| Formula | Space group | System | Theory | Remark | Result |
|---|---|---|---|---|---|
| bixbyite In2O3 | Ia-3 | N on O's site, charge 0, spin 1/2, about C1 symmetry, nucleus: O with 4 In at 2.17 to 2.21 Å, 2.84 Å from the atom with the most spin | PBEsol on HSE06 geometries | - | isotropic ¹⁷O hyperfine coupling a -6.94 MHz; axial ¹⁷O hyperfine coupling b (A∥ = a + 2b) -9.45 MHz; quadrupole coupling eQVzz/h of ¹⁷O 0.58 MHz; net spin on the atom (in its Voronoi cell) 0.057 electrons |
| 4H-carborundum | - | carbon divacancy, 4H polytype, charge -1, spin 1/2, on the quasi-cubic site of C and the quasi-cubic site of C, about C1 symmetry, nucleus: C with 4 Si at 1.87 to 1.89 Å, 4.83 Å from the atom with the most spin | DD-PBE0 on HSE06 geometries | - | isotropic ¹³C hyperfine coupling a 24.5 MHz; axial ¹³C hyperfine coupling b (A∥ = a + 2b) 3.66 MHz; net spin on the atom (in its Voronoi cell) 0.041 electrons |
| MoPt$_2$ | Immm, orthorhombic | (001) surface orientation, [100] transport direction, no grain boundaries, purely diffuse surface scattering | PBEsol + a Boltzmann size-effect model | not checked against measurements; its bulk resistivity comes from a calculation that missed its lab check; the lattice has imaginary phonons at 295 K in one or more functionals | thin-film resistivity at 295 K (5 nm thick) 11.4 μΩ cm; thin-film resistivity at 295 K (10 nm thick) 9.84 μΩ cm; thin-film resistivity at 295 K (20 nm thick) 9.06 μΩ cm |
| gas-phase dissociative electron attachment e⁻ + SnH2(NMe3) → SnH(NMe3) + H⁻ | - | - | CCSD(T)//ωB97X-D3(BJ) | not checked against measurements | thermochemical threshold energy at 0 K 2.06 eV |
| MoO$_2$Cl* dissociation to MoO$_2$* + Cl* over the hexagonal MoSi$_2$(10$\bar{1}$1) surface with Si termination | - | - | harmonic transition-state theory on rev-vdW-DF2 | this method missed its lab check on barriers | log10 of the forward rate constant in s⁻¹ (200 °C) 5.8; log10 of the forward rate constant in s⁻¹ (300 °C) 6.9; log10 of the forward rate constant in s⁻¹ (400 °C) 7.7; log10 of the backward rate constant in s⁻¹ (300 °C, per site at unit coverages) 6.7 |
| Hf(NMe2)4 adsorbed on Mo(110), with half a layer of O in threefold hollows (2×1) | - | coverage 0.89 per nm², intact | vdW-DF2 | partly dissociated, with a bond stretched by over 18%; at best metastable, as a reacted form is lower in r2SCAN+rVV10 | shortest bond from adsorbate Hf to surface O 2.26 Å |
| rock-salt magnesia | - | - | r2SCAN | - | top of the phonon bands (160-site supercell, without LO-TO splitting) 703 cm-1 |
| O-adsorbed Cu(100) (θ = 3.9 O/nm², initially adsorbate-free surface) | - | reaction H2O(g) → O(surface) + H2(g), surface area of 1.01 nm² per cell | rev-vdW-DF2//r2SCAN+rVV10 | r2SCAN+rVV10 missed its lab check | mean reaction energy (from zero up to this coverage) 0.37 eV |
| isolated neutral Cr–Ru atom pair | - | head-on approach along the lowest potential curve found, at the stated c.m. energy | scalar-relativistic LDA | not checked against measurements | distance of closest approach (at 1 eV) 1.460 Å; distance of closest approach (at 3 eV) 1.422 Å; distance of closest approach (at 10 eV) 1.331 Å; distance of closest approach (at 30 eV) 1.193 Å; distance of closest approach (at 100 eV) 0.991 Å; distance of closest approach (at 300 eV) 0.794 Å |
| a-InGaZnO$_4$ at a low density of 4.75 g/cm³ | - | O atom (bonded to 3 In at 2.06 to 2.12 Å), no defects, quench #1 | HSE06 on r2SCAN geometries | such values missed their lab check; a learned potential made the glass | quadrupole coupling C_Q of ¹⁷O 3.91 MHz |
| *CH$_3$CH + *O → *CH$_3$C + *OH on Ru(10$\bar{1}$5) | - | - | RPBE//rev-vdW-DF2 | not checked against measurements | reaction energy (each species adsorbed separately) 0.02 eV |
| one Mg atom on free-standing monolayer InSe with one Se vacancy in the upper face | - | - | RPBE on r2SCAN+rVV10 geometries | the same calculation in r2SCAN+rVV10 missed its lab check | energy relative to the free atom (at the transition state for passing through) 0.28 eV; energy relative to an adatom on the pristine sheet (at the transition state for passing through) 0.24 eV |
| a-In–Ga–Zn–O with cation ratio In:Ga:Zn = 10:1:1 | - | O atom (bonded to 2 In, 1 Ga and 1 Zn at 1.88 to 2.15 Å), no defects, quench #4 | HSE06 on r2SCAN geometries | such values missed their lab check; a learned potential made the glass | quadrupole coupling C_Q of ¹⁷O 2.57 MHz |
| a-In–Ga–Zn–O with cation ratio In:Ga:Zn = 2:1:1 | - | O atom (of a hydroxyl; neighbours In at 2.13 Å (which has 4 O), In at 2.39 Å (6 O), In at 2.57 Å (6 O); H at 0.968 Å; 0.97 Å from the defect) at interstitial H (charge +1; as a hydroxyl; nearest metals In at 2.6 Å, In at 2.8 Å, In at 2.8 Å, In at 3.0 Å and Ga at 3.1 Å) | LAK on r2SCAN geometries | such values missed their lab check; a learned potential made the glass | quadrupole coupling C_Q of ¹⁷O -6.85 MHz; field-gradient asymmetry η 0.70 |
| stepped Cl-covered Si(001)-(2×1) with SB steps of the rebonded type | - | reaction GeH4(g) + Cl* → GeH3* + HCl(g) (exchange with a surface group; the two bonds swap partners) at a surface Si atom that is rebonded to a step, A = 4.73 nm² per surface cell | transition-state theory on rev-vdW-DF2//r2SCAN+rVV10 | not checked against measurements | log10 of the rate of crossing the barrier in s⁻¹ (from the gas at 1 Torr, per free site, 400 °C) -7.5; log10 of the rate of crossing the barrier in s⁻¹ (from the gas at 1 Torr, per free site, 600 °C) -4.9; log10 of the rate of crossing the barrier in s⁻¹ (from the gas at 1 Torr, per free site, 800 °C) -3.3; log10 of the rate of crossing the barrier in s⁻¹ (from the gas at 1 Torr, per free site, 1000 °C) -2.1; log10 of the rate constant of crossing the barrier in s⁻¹ (from the adsorbed state, 400 °C) 0.6 |
| clean C54-TiSi$_2$(001) | - | reaction Ru(tmm)(CO)3 → Ru(tmm)(CO)2* + CO* (Ru(tmm)(CO)3 = tricarbonyl(trimethylenemethane)ruthenium) at a full inhibitor layer of butylphosphonic acid (bound by BuPO3H2 → PC4H10O3* + H*; 3.8 per nm²), less one molecule per cell,, surface cell area 1.57 nm², p = 10 Pa | transition-state theory on rev-vdW-DF2//r2SCAN+rVV10 | not checked against measurements; a surface atom is drawn up, over an unknown barrier; from a constrained structure, not a true saddle; the slab has a lower form; with estimated vibrations | log10 of the rate constant of the reaction from the adsorbed state in s⁻¹ (250 °C) -5.3 |
| m-hafnium dioxide | - | native Hf interstitial, charge -1, spin 1/2, about C1 symmetry, nucleus: O with 5 Hf at 2.12 to 2.30 Å, 2.19 Å from the atom with the most spin | HSE06 | - | isotropic ¹⁷O hyperfine coupling a -13.8 MHz; axial ¹⁷O hyperfine coupling b (A∥ = a + 2b) -1.11 MHz; quadrupole coupling eQVzz/h of ¹⁷O 1.65 MHz; field-gradient asymmetry η 0.49; net spin on the atom (in its Voronoi cell) 0.006 electrons; net s spin on the atom (in its PAW sphere) 0.001 electrons |
| surface reaction CH$_3$I(a) → CH$_3$(a) + I(a) on the N termination of ε-TaN(10$\bar{1}$1) | - | - | RPBE//rev-vdW-DF2 | not checked against measurements | reaction energy (each species adsorbed separately) -2.07 eV |
| O segregant at the N-terminated Mo(110)/TiN(111) coincidence interface | - | area per solute 0.98 nm², supercell with 14:13 surface cells, rotation angle 0.8°, in-plane strains in TiN of 0.2% and -2.7% | RPBE | the same calculation in r2SCAN missed its lab check; an idealized interface, with no sites tried inside the TiN; the fracture surfaces are metastable | Rice-Wang change in the work of separation per solute atom (negative if embrittling) (solute on the TiN fracture surface) 0.82 eV |
| gas-phase reaction SiCl3(CH2CH2CH3) + cyclo[CH2SiH2CH2SiH2] → SiCl2(CH2CH2CH3)(CH2SiH2CH2SiH2Cl) | - | second reactant: a molecular model of a carbosilane ring of two Si; surface modeled: a low-k organosilicate | ωB97X-D3(BJ) | - | reaction entropy at 298 K and 1 bar -163.8 J/(mol K); zero-point contribution to the reaction enthalpy 7.6 kJ/mol |
| amorphous oxide of Ga and Zn in the atomic ratio 1:1 | - | O atom (bonded to 2 Ga and 2 Zn at 1.87 to 2.26 Å), no defects, quench #2 | HSE06 on r2SCAN geometries | such values missed their lab check; a learned potential made the glass | quadrupole coupling C_Q of ¹⁷O -4.12 MHz |
| amorphous oxide of In and Ga in the atomic ratio 2:1 | - | O atom (bonded to 2 In and 2 Ga; 3.76 Å from the defect) at interstitial H (charge -1; as H on metal; nearest metals In at 1.8 Å, In at 2.2 Å, Ga at 2.3 Å, In at 2.6 Å and Ga at 3.5 Å) | LAK on r2SCAN geometries | such values missed their lab check; a learned potential made the glass; usually not the lowest form at this charge; the sign means little, as η is near 1 | quadrupole coupling C_Q of ¹⁷O 3.02 MHz |
| octafluorocyclobutane adsorbed on a free sheet of graphene | - | coverage 0.77 per nm², intact | r2SCAN+rVV10 | not checked against measurements | adsorption energy (negative if bound) -0.35 eV |
| cristobalite-like germanium(IV) selenide | I$\bar{4}$2d, tetragonal | B incorporated on the Se sublattice | DD-RSH-CAM | this charge state isn't settled | distance from the B atom to its nearest neighbour, Se (charge -1) 1.91 Å; displacement of the B atom from the lattice site (charge -1) 1.31 Å; distance from the B atom to its nearest neighbour, Se (charge -3) 1.84 Å; displacement of the B atom from the lattice site (charge -3) 0.49 Å |